Calculated properties

HSE12s run on rutile WO2 finished: density of states within about 0.2 eV of the Fermi energy = 0.154 states/eV per atom
r2SCAN0 run on FeS6F2 [No. 2], ferromagnetic (001) planes stacked antiferromagnetically finished: largest atomic spin magnetic moment = 3.707 Bohr magnetons
PET-OMAD-S (machine-learned potential) run on WZr3Ta4 [No. 123] finished: second-order elastic constant C44 = 34.82 GPa, Poisson's ratio (Hill) = 0.403, v_L (polycrystal) = 3.593 km/s, transverse elastic wave velocity in the polycrystal = 1.446 km/s, Debye temperature from elastic constants = 183.3 K
MACE-MPA-0 (machine-learned potential) run on Al5TaTi4 [No. 123], +1.6% biaxial (001) strain at constant perpendicular cell length finished: ΔE vs. the undeformed cell = 7.668 meV/atom, average in-plane stress (σ_xx + σ_yy)/2 (tensile > 0) = 4.547 GPa